First-principles data

Compound  Symmetry  Theory  Rigidity modulus [GPa]  Tensile modulus [GPa]
BaSn2  R-3m  r²SCAN  24  59